Computed values

| crystal | system | theory | remark | quadrupole coupling C_Q of ¹⁷O [MHz] |
|---|---|---|---|---|
| amorphous InGaZnO₄ (a-InGaZnO₄) | O atom (bonded to 1 In and 2 Ga; 3.88 Å from the defect) at interstitial H (charge +1; as a hydroxyl; nearest metals Ga at 2.4 Å, Zn at 2.5 Å, Zn at 2.7 Å, Zn at 2.8 Å and Ga at 2.9 Å) | HSE06 on r2SCAN geometries | such values missed their lab check; a learned potential made the glass; includes a lasting rearrangement of the glass | 5.87 |